* amorphous InGaZnO4 of low density (4.75 g/cm³), Zn atom (bonded to 4 O at 1.93 to 2.04 Å), defect-free, quenched sample 4: DFT-r2SCAN (remark: such values missed their lab check; a learned potential made the glass) ⁶⁷Zn C_Q 46.3 MHz, quadrupole asymmetry parameter η 0.20